gaseous CrOF3⁻, triplet, anion of: trifluorooxochromium by ωB97X-D3(BJ) → zero-point energy 0.251 eV, lowest harmonic wavenumber 156 cm-1, highest harmonic wavenumber 1057 cm-1
gaseous Mo(NtBu)H2⁺, doublet, cation of: (tert-butylimido)dihydridomolybdenum by ωB97X-D3(BJ) → zero-point energy 3.833 eV
gaseous ReS2⁻, triplet, anion of: rhenium disulfide by ωB97X-D3(BJ) → zero-point energy 0.071 eV
gaseous Mo(NtBu)(OH)⁺, triplet, cation of: (tert-butylimido)(hydroxo)molybdenum by ωB97X-D3(BJ) → zero-point energy 3.811 eV